{"compound": "Cs3NaNp3S8", "space_group": "R-3m", "method": "r2SCAN+rVV10", "volume per atom [A^3/atom]": 30.6}
{"compound": "Mg4Pt5Cu", "space_group": "P4/mmm, no. 123", "method": "r2SCAN", "minimum platinum–copper bond distance d_min [angstrom]": 2.62, "minimum magnesium–platinum bond distance d_min [angstrom]": 2.72}
{"compound": "Na2TlBr5", "space_group": "Cmcm, no. 63", "method": "r2SCAN+rVV10", "energy above the hull (EAH) [meV atom⁻¹]": 58, "E_coh [eV/atom]": 2.63, "calculated density [g/cm^3]": 4.04, "ΔEf with SOC [eV/atom]": -1.121}
{"compound": "Rb2PbHfTe4", "space_group": "P2/m", "method": "r2SCAN+rVV10", "⟨q_Bader⟩(Rb) [e]": 0.77, "⟨q_Bader⟩(Pb) [e]": 0.77, "⟨q_Bader⟩(Hf) [e]": 1.89, "⟨q_Bader⟩(Te) [e]": -1.05}
{"compound": "TlYSe2", "space_group": "R-3m, no. 166", "method": "r2SCAN+rVV10 shifted to the HSE06 gap", "no(589 nm)": 2.94, "refractive index nc at 589 nm": 3.08}
{"compound": "CuZn2SnSe4", "space_group": "I-42m", "method": "r2SCAN+rVV10", "minimum copper–selenium bond distance d_min [angstrom]": 2.39, "minimum zinc–selenium bond distance d_min [angstrom]": 2.46, "minimum tin–selenium bond distance d_min [angstrom]": 2.73}
{"compound": "Bi3AsTe6", "space_group": "R3m, no. 160", "method": "r2SCAN+SOC", "band gap Eg including spin-orbit coupling (r2SCAN) [eV]": 0.00}
{"compound": "Sr2AuZn3", "space_group": "Fmmm, no. 69", "method": "r2SCAN", "hyperbolic bandwidth [eV]": 0.00, "average interband ε₂ between 800 and 2500 nm": 23}
{"compound": "Na3Tl3HgBr8", "space_group": "R-3m, no. 166", "method": "r2SCAN+rVV10", "density of states effective mass for electrons [mₑ]": 0.81, "effective density of states for electrons at room temperature [cm^-3]": 1.8e+19, "energy offset of the second conduction band from the first [eV]": 1.01, "mh [mₑ]": 0.89, "m*_DOS,h [mₑ]": 1.3, "effective density of states in the valence band at room temperature [cm^-3]": 3.7e+19}
{"compound": "Mg2CoGa8", "space_group": "P4/mmm, no. 123", "method": "r2SCAN", "CIE 1976 lightness": 90, "CIE a*": 0.00, "b*": 1, "chroma in the CIE L*a*b* colour space": 1}
{"compound": "Nb3V4Sn2", "space_group": "P-3m1, no. 164", "method": "r2SCAN", "imaginary part of the interband dielectric function at 0.5 eV": 51, "imaginary part of the interband dielectric function at 0.75 eV": 50, "imaginary part of the interband dielectric function at 1 eV": 33, "imaginary part of the interband dielectric function at 1.25 eV": 29, "imaginary part of the interband dielectric function at 1.5 eV": 28, "imaginary part of the interband dielectric function at 2 eV": 28}
{"compound": "Zr4RhAg", "space_group": "Cmmm, no. 65", "method": "r2SCAN", "EFG tensor eigenvalue Vzz for Rh [×10²¹ V/m²]": -2.03, "(Vxx − Vyy)/Vzz at the Rh site": 0.41, "EFG tensor eigenvalue Vzz for Ag [×10²¹ V/m²]": -7.54, "(Vxx − Vyy)/Vzz at the Ag site": 0.12}